Formula	Symmetry	System	Theory	Result
AgAu₂Pt	F4̄3m	on the lattice of AgAu2In	revPBE	calculated band gap 0.00 eV
InLuPd	P6̄2m	+2% biaxial strain in the (0001) plane	DFT (PBE)	mean density of states in a window of roughly ±0.2 eV centred on EF 0.644 states/eV per atom
CHf₅N₅Zr	Cm	-	DFT (PBE)	mean density of states in a window of roughly ±0.4 eV centred on EF 0.284 states/eV per atom
Al₂Ga₆NP₇	Pm	-	GFN1-xTB (tight binding)	Debye temperature ΘD from the average sound velocity 399.9 K